First-principles data

| Compound | Space group | Case | Theory | Result | observed |
|---|---|---|---|---|---|
| HfMgTi2Sb2 | I4mm, #107 | - | DFT (r2SCAN) | B0 92 GPa | - |
| ReO3 | P6/mmm, #191 | - | PBEsol+SOC | computed band gap Eg 0.00 eV | ReO3 (Pm-3m): band gap 0 eV (metallic, no gap) |
| Ag3Pd3InSb | Imm2, #44 | +2.4% biaxial strain in the (010) plane | DFT (LDA) | density of states within about 0.2 eV of the Fermi energy 0.392 states/eV per atom | - |
| ZrCoNiZn | F222 | - | MS0 | density of states within about 0.2 eV of the Fermi energy 0.500 states/eV per atom; Fermi velocity averaged over the Fermi surface 3.885 10⁵ m/s | - |